1. CdZr3C2Te (0001) in P3m1: r2SCAN meta-GGA surface energy per unit area 0.45 J m⁻²
2. IrSrSi4 (011) in Pmma: DFT (PBEsol) surface energy per unit area 0.67 J m⁻²
3. Cu2NdO4 (110) in C2/c: r2SCAN meta-GGA (remark: may be polar) surface energy per unit area 1.48 J m⁻²
4. LaSr3O4 (110) in P4/mmm: r²SCAN+rVV10 surface energy per unit area 0.71 J m⁻²